Compound & Case & Theory & Remark & Binding energy Eb of the zinc 2p3/2 level with respect to the vacuum level of the surface without adsorbates (calibrated to one measured line) [eV] \\
\hline
fluorinated wurtzite ZnO(10-10), with 11.9 F per nm² & surface Zn atom (bonded to 2 O and 2 F, and to F of the adsorbate; 2.7 Å below the adsorbate-free surface's top heavy atom) beside reacted ClF3 (split into ClF2 (on O and Zn) and F (on Zn)), coverage 0.75 per nm² & HSE06 ΔSCF on r2SCAN+rVV10 geometries & its lab check passed, but had no case like this; the surface is metastable, as it has a lower form; its calibration, in a metal, may not carry over; other products may be lower & 1029.16 \\